formula  space group  system  functional  remark  result
Si3N4 on the polar faces of Al0.25Ga0.75N  -  N atom (bonded to 2 Si at 1.68 to 1.71 Å and 1 Ga at 1.91 Å; 2.7 Å from the defect's centre; 1.1 Å into the amorphous Si3N4 from the interface at the metal face (0001) of Al0.25Ga0.75N) at an N dangling bond (backed by two Si and one Al) (charge -1; 1.1 Å into the amorphous Si3N4 from the interface at the metal face (0001) of Al0.25Ga0.75N) in a stack  r²SCAN ΔSCF on HSE06 geometries  atoms' shifts narrowly missed their lab check; one small model of the interface  change in the same atom's N 1s binding energy on introducing the defect -0.77 eV
reaction WBr5(g) + 15/17 (CH3)3CNH2(g) → W(s) + 20/17 CH3CCH(g) + 0.4412 N2(g) + 5 HBr(g)  -  -  rev-vdW-DF2  this method missed its lab check, putting depositions too far uphill  reaction energy (electronic) 5.05 eV; free energy change of the reaction at 200 °C, 1 bar of each gas 1.12 eV; free energy change of the reaction at 300 °C, 1 bar of each gas 0.44 eV; free energy change of the reaction at 400 °C, 1 bar of each gas -0.23 eV
zinc-blende cadmium(II) telluride  F-43m  (F<sub>Te</sub> + V<sub>Cd</sub>) complex, charge +1, Cs symmetry, local vibrational mode: the highest of 2 found about its light atoms, an asymmetric Cd-F-Cd stretch  RPBE at r²SCAN's lattice  the structure may be metastable in r2SCAN  harmonic wavenumber for a supercell of 64 lattice sites with single-k-point sampling 298 cm⁻¹
adsorbed dimethylamine on an adsorbate-free IrO<sub>2</sub>(110) surface  -  molecularly adsorbed at 0.83 per nm²  r²SCAN+rVV10  this method missed its lab check; the thin slab distorts  adsorption energy E<sub>ads</sub> (negative = exothermic) -3.15 eV
Ga-Zn-O in the amorphous phase (Ga:Zn at. ratio 1:2)  -  O atom (bonded to 1 Ga and 2 Zn at 1.81 to 1.98 Å) (the lower in coupling of 2 such), defect-free, melt-quenched sample 4  r²SCAN with semicore states  such values missed their lab check; a learned potential made the glass  electric quadrupole coupling constant C_Q of the O-17 nucleus 4.60 MHz
OH-terminated α-cristobalite SiO<sub>2</sub>(101) with 4.9 single Si-OH groups per nm²  -  band of the C-H stretch of CH3 bonded to N (one mode per cell) at the reacting site after the step B-O-H* + Hf(NMe2)4 → B-O-Hf(NMe2)3* + HNMe2 (earlier: BCl3 binds at O-H and loses Cl as HCl, then H2O replaces the grafted group's Cl with OH, releasing HCl (twice)), simulation cell of 1.6 nm²  rev-vdW-DF2  not checked against measurements; the product may have lower forms  IR intensity per cell with the field normal to the surface 2.1 km/mol
ZrSiO<sub>4</sub> (zirconium(IV) silicate)  I4<sub>1</sub>/amd  Zn<sub>i</sub>  HSE06  this charge state isn't settled  shortest Zn–O bond length, q = +2 1.90 Å; shortest Zn–O bond length, q = +1 1.94 Å; shortest Zn–O bond length, q = 0 2.00 Å; shortest Zn–O bond length, q = -1 2.02 Å; shortest Zn–O bond length, q = -2 1.92 Å
clean Cu(111)  -  band of the C-O stretch of CO bonded to Mo (the lower in wavenumber of 2 such; 4 modes per cell) at the reacting site after the step Mo(CO)6 → Mo(CO)5* + CO*, simulation cell of 0.9 nm²  r²SCAN+rVV10  such values missed their lab check in r2SCAN+rVV10; the product may have lower forms  min. harmonic freq. in the band 1967 cm⁻¹; highest harmonic normal-mode frequency within the band 2032 cm⁻¹